First-principles data

| Crystal | Space group | Case | Theory | Remark | Result |
|---|---|---|---|---|---|
| Ca3Sn12B10O30 | P-1, no. 2 | - | r2SCAN with independent particles and HSE06's gap | - | electronic permittivity by independent particles 3.66; Abbe number 17.4; spread of the onset of absorption between polarisations 0.06 eV; absorption coefficient at 589 nm 0.00 per μm |
| BaCl3 | P63/mmc | - | time-dependent LDA | - | main peak of electron energy loss by TDDFT 24.3 eV |
| rubidium palladium arsenide Rb2PdAs2 | Cmcm, no. 63 | - | r2SCAN, of the electrons alone, at long wavelengths | - | birefringence 0.620; refractive index 2.626 |
| Li-Be-Al compound Li4BeAl3 | P-4m2, no. 115 | - | DFT (r2SCAN) | - | volume 14.5 Å³ per atom |
| rubidium potassium platinum telluride RbKPtTe2 | Imm2, no. 44 | - | DD-r2SCANH with spin-orbit coupling | - | calculated band gap 1.84 eV |
| thallium copper zirconium selenide Tl2Cu2ZrSe4 | C2/m, no. 12 | temperature: 300 | DFT (r2SCAN) | - | lattice thermal conductivity in its best direction at 300 K by the Boltzmann equation in r2SCAN 1.08 W/(m K); lattice thermal conductivity in its worst direction at 300 K by the Boltzmann equation in r2SCAN 0.28 W/(m K); ratio of the best direction's lattice thermal conductivity to the worst's at 300 K by the Boltzmann equation in r2SCAN 3.88; mean lattice thermal conductivity with one isotope of each element at 300 K by the Boltzmann equation in r2SCAN 0.69 W/(m K); mean width of the phonons, as a share of their frequency, in r2SCAN at 300 K 6.8 %; share of the lattice thermal conductivity that is tunnelling between modes in r2SCAN at 300 K 22 % |
| calcium yttrium arsenide Ca2Y7As6 | P-3m1, no. 164 | - | DFT (r2SCAN) | - | density 4.46 g/cm³; energy above competing phases 28 meV/atom; cohesive energy 4.77 eV/atom; states at Fermi level 0.28 per eV per atom |
| Bi2BaSb2O9 | I4/mmm, no. 139 | - | DFT (r2SCAN) | - | hole mass in the heaviest direction 3.57 mₑ; holes' distance to the next band at their edge 0.17 eV; electrons' least distance to the next band, among the states near their edge 1.86 eV; holes' least distance to the next band, among the states near their edge 0.04 eV |
| potassium nickel phosphide K2NiP | Cmcm, no. 63 | - | DFT (r2SCAN) | - | calculated band gap 0.00 eV |
| double perovskite lanthanum zinc titanate | - | temperature: 300, grain: 20 | DFT (r2SCAN) | - | lattice thermal conductivity in its best direction at 300 K by the Boltzmann equation in r2SCAN 3.72 W/(m K); mean lattice thermal conductivity with one isotope of each element at 300 K by the Boltzmann equation in r2SCAN 3.26 W/(m K); share of the heat-carrying phonons' scattering that is by four-phonon collisions at 300 K by the Boltzmann equation in r2SCAN 6 %; free path beyond which half of the heat is carried at 300 K by the Boltzmann equation in r2SCAN 33.1 nm |
| Y-Pd-Cu-Au compound Y4Pd2CuAu | I4/mmm, no. 139 | - | DFT (r2SCAN) | - | formation energy -0.72 eV per atom |
| Li-Ru-Ga compound LiRuGa2 | Fm-3m, no. 225 | - | DFT-PBEsol | - | calculated band gap 0.00 eV |
| Cs3AgAuI5 | Pnma | - | hybrid DFT (HSE06) | - | calculated least direct gap 3.38 eV; calculated band gap with spin-orbit coupling 3.20 eV |
| AcRhH3 | Pm-3m | - | DFT (r2SCAN) | - | magnetic moment 0.00 μB per atom |
| calcium gallium silicide Ca4Ga3Si5 | P-6m2, no. 187 | - | r2SCAN, from the Fermi surface | - | mean plasma frequency 3.85 eV |
| BaSb2O4 | C2/m, no. 12 | - | DFT (r2SCAN) | - | formation energy -1.98 eV per atom |
| pyrite-type magnesium ditelluride | Pa-3, no. 205 | - | phonons at Γ and the response to a field (r2SCAN+rVV10) | - | static permittivity, as AMSET was given it 12.4; polar phonon's effective energy 31 meV |
| ScAlSi | Cmcm | - | DFT-PBEsol | - | rise of pressure for each kelvin at fixed volume and 300 K by PBEsol 3.36 MPa/K |
| MoK4O4Te2 | P3m1, no. 156 | - | a learned potential, on a structure that the potential relaxed and DFT didn't | - | volume by a learned potential, on a structure that it relaxed and DFT didn't 27.62 Å³ per atom; formation energy by a learned potential, on a structure that it relaxed and DFT didn't -1.714 eV per atom; energy above rivals by a learned potential, on a structure that it relaxed and DFT didn't 62 meV per atom |
| Ta2O11C4 | Cmmm, no. 65 | - | r2SCAN+rVV10 | - | volume 14.3 Å³ per atom |
| ZnHgPO4 | P-1, no. 2 | - | DFT (r2SCAN) | - | formation energy -1.80 eV per atom |
| ZnNbVO6 | Cm | - | r2SCAN+rVV10 | without LO-TO splitting | highest zone-center phonon 932 cm⁻¹ |
| potassium actinium niobium oxide KAcNb2O6 | P4/mmm, no. 123 | - | DFT (r2SCAN) | - | resistivity at 300 K of a square wire 8 nm wide in r2SCAN 33.3 μΩ cm |
| Ni2SbTe2 | R3m, no. 160 | - | r2SCAN+rVV10 | - | density 7.71 g/cm³; cohesive energy 3.80 eV/atom; states at Fermi level 0.464 per eV per atom |
| zirconium ruthenium silicide Zr2RuSi2 | P4/mbm, no. 127 | - | DFT (r2SCAN) | - | calculated band gap 0.00 eV |
| CsS2O3 | C2, no. 5 | - | hybrid DFT (HSE06) | - | calculated band gap 5.16 eV |
| LuTeI | Cmcm, no. 63 | - | r2SCAN+rVV10 | without LO-TO splitting | highest zone-center phonon 153 cm⁻¹ |
| half-Heusler magnesium silver antimonide | - | - | DFT (r2SCAN) | - | density 5.71 g/cm³; energy above competing phases 35 meV/atom; cohesive energy 2.63 eV/atom |
| BaPdS2 | Cmcm | - | r2SCAN+rVV10 | without LO-TO splitting | highest zone-center phonon 341 cm⁻¹ |
| Ba2Sr2PdO5 | Immm | - | DFT (r2SCAN) | - | magnetic moment 0.00 μB per atom |
| GaSn2TaO6 | R3 | - | hybrid DFT (HSE06) | - | volume 17.8 Å³ per atom |
| Cs2HI3Cl2 | C2/m, no. 12 | - | DFT (r2SCAN) | - | calculated least direct gap 2.38 eV |